First-principles data

ordered Ti0.5Zr0.5Ge in Amm2 (on the lattice of TiTaGe2) was studied in DFT-PBEsol, where its density of states at the Fermi level equals 0.872 states/eV per atom and its Fermi velocity averaged over the Fermi surface equals 3.672 10⁵ m/s.
Within DFT-PBE, Pb6PAs3 in R-3m (+1.5% biaxial strain in the (0001) plane, other dimensions held) (remark: doubtful: the k-mesh, or the interpolation on it, may be too coarse) is found to have a density of states at the Fermi level of 0.174 states/eV per atom.
HfTa in Cmmm (on the lattice of TiTa) was studied in DFT-PBE, where its density of states at the Fermi level equals 1.548 states/eV per atom and its Fermi velocity averaged over the Fermi surface equals 4.564 10⁵ m/s.
A free-standing 2D crystal of RuPO3 was studied in WC, where its density of states at the Fermi level equals 0.238 states/eV per atom, its spin polarisation near the Fermi level equals -27.30 % and its maximum spin magnetic moment on a single atom equals 0.794 μB.
Within WC, B1 vanadium monocarbide is found to have a density of states at the Fermi level of 0.530 states/eV per atom and a Fermi velocity averaged over the Fermi surface of 4.913 10⁵ m/s.
Within DFT-r2SCAN, PtNiSi2 in Pmc2_1 (-0.75% biaxial strain in the (001) plane) is found to have a density of states at the Fermi level of 0.211 states/eV per atom, an E_strained − E_unstrained of 1.494 meV atom⁻¹ and a direction-averaged in-plane stress σ_ip (positive for tension) of -2.505 GPa.
ScCd4 in I4/m (-3% uniaxial strain along [001], other dimensions held) was studied in AM05, where its density of states at the Fermi level equals 0.539 states/eV per atom.
A free-standing 2D crystal of MnFeBr4 was studied in DFT-r2SCAN (remark: doubtful: the run may have ended in a false, metastable or unconverged electronic or spin state), where its density of states at the Fermi level equals 0.910 states/eV per atom, its spin polarisation near the Fermi level equals -100 % and its maximum spin magnetic moment on a single atom equals 4.460 μB.
Si2GeC in P6_3mc (+4.5% biaxial strain in the (0001) plane, other dimensions held) was studied in GFN1-xTB (tight binding), where its density of states at the Fermi level equals 0.049 states/eV per atom, its E_strained − E_unstrained equals 46.13 meV atom⁻¹ and its direction-averaged in-plane stress σ_ip (positive for tension) equals 8.585 GPa.
VRuO4 in Cmmm (-2.4% uniaxial strain along [001]) was studied in vdW-DF-cx, where its density of states at the Fermi level equals 0.541 states/eV per atom, its E_strained − E_unstrained equals 4.354 meV atom⁻¹ and its uniaxial stress (tension positive) equals -6.625 GPa.
HfReS2Se2 in P3m1 was studied in DFT-PBEsol, where its density of states at the Fermi level equals 0.589 states/eV per atom.
Au2Cu2InAl in P-6m2 was studied in DFT-PBEsol, where its density of states at the Fermi level equals 0.195 states/eV per atom.
Within DFT-PBEsol, AuMn in Pm-3m (on the lattice of VMn) is found to have a density of states at the Fermi level of 1.121 states/eV per atom, a Fermi velocity averaged over the Fermi surface of 3.594 10⁵ m/s, a spin polarisation near the Fermi level of -56.95 %, a stiffness matrix element C11 of 407.6 GPa, a stiffness matrix element C12 of 470.5 GPa and a stiffness matrix element C44 of 226.7 GPa.
ZrSiCSn in P3m1 was studied in DFT-PBE, where its density of states at the Fermi level equals 0.575 states/eV per atom.
Within DFT-PBE, Cu5NiSn2 in Amm2 (at 7.5 GPa) is found to have a density of states at the Fermi level of 0.375 states/eV per atom.
Within revPBE, PtNi3Al4 in P4/mmm (+2.4% biaxial strain in the (001) plane) is found to have a density of states at the Fermi level of 0.398 states/eV per atom.
V3S4Se2 in P-3m1 was studied in DFT (LDA), where its density of states at the Fermi level equals 0.863 states/eV per atom, its spin polarisation near the Fermi level equals 9.00 % and its maximum spin magnetic moment on a single atom equals 0.377 μB.
tellurium in Pm-3m (-3.6% biaxial strain in the (001) plane) was studied in DFT-PBEsol (remark: doubtful), where its density of states at the Fermi level equals 0.532 states/eV per atom, its Fermi velocity averaged over the Fermi surface equals 15.70 10⁵ m/s and its E_strained − E_unstrained equals 32.08 meV atom⁻¹.
Within DFT-r2SCAN, RuRh in Pm-3m is found to have a density of states at the Fermi level of 1.487 states/eV per atom, a Fermi velocity averaged over the Fermi surface of 4.523 10⁵ m/s, a spin polarisation near the Fermi level of -30.51 % and a maximum spin magnetic moment on a single atom of 1.347 μB.
Within DFT-r2SCAN, rock-salt TaC in Fm-3m is found to have a density of states at the Fermi level of 0.308 states/eV per atom and a Fermi velocity averaged over the Fermi surface of 10.25 10⁵ m/s.
Within DFT-PBEsol, rock-salt CdTe in Fm-3m (-0.5% biaxial strain in the (001) plane) (remark: doubtful) is found to have a density of states at the Fermi level of 0.489 states/eV per atom.
Within DFT-PBEsol, NiTi2S2Se2 in C2/m is found to have a density of states at the Fermi level of 0.331 states/eV per atom.
Within DFT-PBE, TaCrC2 in R-3m (on the lattice of TaWC2) is found to have a density of states at the Fermi level of 0.461 states/eV per atom, a Fermi velocity averaged over the Fermi surface of 4.670 10⁵ m/s, a spin polarisation near the Fermi level of 25.56 % and a maximum spin magnetic moment on a single atom of 2.115 μB.
Zr2CN in P4/mmm was studied in DFT-r2SCAN, where its density of states at the Fermi level equals 0.234 states/eV per atom and its Fermi velocity averaged over the Fermi surface equals 8.579 10⁵ m/s.